Formula & Case & Functional & Remark & Mean interatomic distance from Ca to its bonded neighbors [Å] \\
\hline
Ca-doped, O-deficient tetragonal Hf0.5Zr0.5O2 (P42/nmc) with Ca on 6.25% of cation sites and compensating vacancies on 3.12% of O sites & in-plane cell vectors of the polar phase's (001) plane scaled by 0% biaxial strain, own orientation of lowest energy, one special quasi-random Hf15Zr15Ca2O62 cell & r2SCAN+rVV10 & the tetragonal cell is distorted, and is tetragonal only on average & 2.363 \\